Calculated properties

At the BEEF-vdW level, substitutional Na on the Sr site (NaSr) in SrLa$_2$Ag in P4mm (1 in 8) shows a density of states within about 0.4 eV of the Fermi level of 1.274 states/eV per atom.
According to vdW-DF2, Pd substituting for Ti (6-fold site) in TiO in P-62m (1 in 18) has a density of states within about 0.4 eV of the Fermi level of 0.305 states/eV per atom.
At the r²SCAN level, neutral O in an interstitial position ($\mathrm{O_{i}}$) in Cd$_4$Zn$_2$S$_3$Te$_3$ in P3m1 (36-atom cell, from the pure elements) shows a formation energy of -0.14 eV.
According to PET-MAD-S 1.6+D3(BJ) (machine-learned potential), neutral antisite Sc on the In sublattice (ScIn) (site 3 of 3) in Sc$_5$In$_3$N$_8$ in Cmmm (32-atom cell, from the pure elements) has a formation energy of -4.70 eV.
At the PET-OMat-S (machine-learned potential) level, Hf$_2$PtS$_2$TeSe$_3$ in Cm (remark: doubtful: it includes the strain energy of another functional's geometry) shows an energy of mixing from Hf2PtS2Se4 and Hf2PtS2Te4 in the Cm structure of 28.02 meV/atom.
According to LDA, LuCuCoP$_2$(100) in I-4m2 (7.5 Å film) has a calculated band gap of 0.00 eV.
At the HSE level, the (11-20) surface of RbLiHgF6 in P312 (8.1 Å film) shows an electron affinity of 8.22 eV.
At the MACE-MPA-0+D3(BJ) (machine-learned potential) level, a neutral Hf-on-Ti antisite in HfTiS2Se2 in C2/m (36-atom cell, from the pure elements) shows a formation energy of -0.71 eV.
According to GGA-PBEsol, RbClF(110) in I4/mmm (8.4 Å film) has an electron affinity of 3.05 eV.
According to HSE12s, CuInS$_2$ in R3m has a calculated gap between filled and empty levels of 0.127 eV.
According to r²SCAN, a neutral vacant Nb site (VNb) in Ba$_3$YNb$_2$O$_9$ in P-3m1 (30-atom cell) has a mean outward shift of the defect site's first shell of neighbours of 0.158 Å and a largest shift of a host atom of 0.336 Å.
At the GGA-PBEsol level, In$_3$Al$_2$P$_4$As(010) in Imm2 (6.1 Å film) shows an electron affinity of 4.94 eV.
At the HSEsol level, MgZn$_3$O$_4$(001) in C2/m (11.1 Å film) shows an electron affinity of 3.66 eV.
According to r²SCAN, the (10-11) surface of ScCo6Ge6 in P6/mmm (11.3 Å film) has a work function of 4.91 eV.
According to HSE, NbTi$_5$C$_6$ in P2/m has a density of states within about 0.4 eV of the Fermi level of 0.152 states/eV per atom.
At the GGA-PBEsol level, TaCu$_2$Zn$_3$ in P4/mmm shows a density of states within about 0.4 eV of the Fermi level of 0.347 states/eV per atom.